We ran ωB97M-V/SMD//B3LYP-D4 with no outer waters on the dication [Zr(C$_2$H$_5$NO$_2$)(OH)$_2$(H$_2$O)$_4$]²⁺ in water (distorted dodecahedral, singlet, ligand bound by 2 carboxyl O, protonated at amine N; ligand, in any protonation state: glycinate) and found that its lowest Wiberg bond index (WBI) among the Zr–carboxyl O bonds is 0.24, its highest Zr–O(carboxyl) Wiberg bond order is 0.34, its smallest WBI between Zr and coordinated OH⁻ is 0.85, its largest Zr–O(hydroxo) Wiberg bond index is 0.88, its lowest Zr–OH2 Wiberg bond index is 0.29 and its Zr–H₂O Wiberg bond order (highest value) is 0.33.
We ran ωB97M-V/SMD//B3LYP-D4 with no outer waters on the water-solvated [Zr(C$_3$H$_2$O$_4$)$_2$(H$_2$O)$_4$] complex (square antiprismatic, singlet, ligand bound by 4 carboxyl O; ligand, in any protonation state: malonate) and found that its lowest Wiberg bond index (WBI) among the Zr–carboxyl O bonds is 0.53, its highest Zr–O(carboxyl) Wiberg bond order is 0.58, its lowest Zr–OH2 Wiberg bond index is 0.30 and its Zr–H₂O Wiberg bond order (highest value) is 0.33.